Simulation summary

monoclinic BaCO3 (P2_1/m), boron replacing carbon (BC), sublattice concentration 1/8 | HSE06 | lattice parameter a: 4.598 angstrom | lattice constant b: 5.267 angstrom | lattice constant c: 7.032 angstrom | average of the 3 shortest interatomic distances from the doping site: 1.356 angstrom | lattice volume change on a per-atom basis: 0.531 %